First-principles data

* Ruddlesden-Popper Sr₃Fe₂O₆: PBE lattice parameter a 3.896 Å, lattice constant c 20.21 Å, ρ 5.094 g/cc, nearest-neighbor distance averaged over all atoms 2.111 Å, shortest bond length from O to its first coordination sphere 1.937 Å, distance from oxygen to the furthest atom in its first coordination sphere 1.971 Å
* ReIrCu₂N₆ (R3̄), at 16 GPa: PBEsol lattice parameter a 5.012 Å, lattice constant c 13.17 Å, ρ 10.25 g/cc, nearest-neighbor distance averaged over all atoms 1.909 Å, shortest bond length from Re to its first coordination sphere 1.951 Å, distance from rhenium to the furthest atom in its first coordination sphere 1.951 Å
* Fe2Ta4S5Se5 (Cm), spins ferromagnetic: PBE+D3(BJ) lattice parameter a 12.53 Å, b lattice parameter 3.304 Å, lattice constant c 15.37 Å, ρ 7.263 g/cc, nearest-neighbor distance averaged over all atoms 2.387 Å, angle between the a and c axes of the conventional cell 90.82 °
* Pb₃Sn₂S₂Se₃ (R3̄m), +1% biaxial strain in the (10-10) plane: PBE lattice parameter a 4.275 Å, lattice constant c 53.13 Å, ρ 6.811 g/cc, nearest-neighbor distance averaged over all atoms 3.016 Å, shortest bond length from Sn to its first coordination sphere 2.942 Å, distance from tin to the furthest atom in its first coordination sphere 3.042 Å
* CeLaRu₄ (F4̄3m), at 8 GPa: PBEsol lattice parameter a 7.420 Å, ρ 11.11 g/cc, nearest-neighbor distance averaged over all atoms 2.771 Å, shortest bond length from Ru to its first coordination sphere 2.619 Å, distance from ruthenium to the furthest atom in its first coordination sphere 2.628 Å, (V − V0)/V0 -4.101 %
* TiMoRu₆ (P6̄m2), +1.6% biaxial strain in the (11-20) plane: PBEsol lattice parameter a 5.494 Å, lattice constant c 4.356 Å, ρ 11.11 g/cc, nearest-neighbor distance averaged over all atoms 2.661 Å, shortest bond length from Ti to its first coordination sphere 2.653 Å, distance from titanium to the furthest atom in its first coordination sphere 2.774 Å
* WMo₃S₆Se₂ (Pmm2): r2SCAN+D3(BJ) lattice parameter a 3.201 Å, b lattice parameter 12.55 Å, lattice constant c 5.542 Å, ρ 6.131 g/cc, nearest-neighbor distance averaged over all atoms 2.419 Å, shortest bond length from Mo to its first coordination sphere 2.391 Å
* Hf₄Ni₇Ge₆ (Im3̄m): PBE lattice parameter a 7.900 Å
* BaCaTi2O6 (Fm-3m): PBEsol lattice parameter a 7.839 Å, ρ 5.089 g/cc, nearest-neighbor distance averaged over all atoms 2.122 Å, shortest bond length from Ba to its first coordination sphere 2.772 Å, distance from barium to the furthest atom in its first coordination sphere 2.772 Å
* LuCoGe (Pnma): PBE lattice parameter a 6.731 Å, b lattice parameter 4.175 Å, lattice constant c 7.117 Å
* PbSnSTe (R3m), +2.4% biaxial strain in the (11-20) plane: PBE lattice parameter a 4.442 Å, lattice constant c 22.09 Å, ρ 6.541 g/cc, nearest-neighbor distance averaged over all atoms 2.970 Å, shortest bond length from S to its first coordination sphere 2.890 Å, distance from sulfur to the furthest atom in its first coordination sphere 3.292 Å
* Tb₂Co₂Tl (C2/c): PBE lattice parameter a 9.830 Å, b lattice parameter 5.456 Å, lattice constant c 7.889 Å, angle between the a and c axes of the conventional cell 105.6 °
* GaAlNAs (P3m1): r2SCAN lattice parameter a 3.583 Å, lattice constant c 5.948 Å, ρ 4.662 g/cc, nearest-neighbor distance averaged over all atoms 2.058 Å, shortest bond length from N to its first coordination sphere 1.876 Å, distance from nitrogen to the furthest atom in its first coordination sphere 1.876 Å
* HfWTi₂O₈ (Pmmm): PBEsol lattice parameter a 3.017 Å, b lattice parameter 6.601 Å, lattice constant c 6.733 Å, ρ 7.258 g/cc, nearest-neighbor distance averaged over all atoms 1.982 Å, shortest bond length from W to its first coordination sphere 1.959 Å
* ZrTi₉Ge₆ (Amm2), +1.6% biaxial strain in the (010) plane: PBEsol lattice parameter a 5.261 Å, b lattice parameter 13.12 Å, lattice constant c 7.579 Å, ρ 6.079 g/cc, nearest-neighbor distance averaged over all atoms 2.602 Å, shortest bond length from Zr to its first coordination sphere 2.651 Å
* CoNi₁₁O₁₆ (P4̄m2): PBE+U lattice parameter a 5.852 Å, lattice constant c 8.251 Å